First-principles data

## A-La₂O₃, La-site Rh
DD-RSH-CAM results
remark: less sure for a partly filled d or f shell; r2SCAN misplaces the host's 4f levels; the host's gap may be too wide
transition level (+5/+2) above E_v: 1.46 eV
transition level (+5/+2) below E_c: 4.82 eV
acceptor level (0/−1) above E_v: 2.79 eV
acceptor level (0/−1) below E_c: 3.49 eV
double acceptor level (−1/−2) above E_v: 3.79 eV
double acceptor level (−1/−2) below E_c: 2.49 eV

## GaInO₄Zn [R3m], In-site Mg
HSE06 hybrid DFT results
remark: the host's gap may be too narrow; not checked against measurements
transition level (+1/−1) above E_v: 0.47 eV
transition level (+1/−1) below E_c: 2.56 eV